First-principles data

| Formula | Symmetry | System | Method | Calculated minimum direct energy gap [eV] |
|---|---|---|---|---|
| ordered AlP0.5As0.5 | #122 | (110)-oriented surface, 3.9 Å thick | HISS | 3.231 |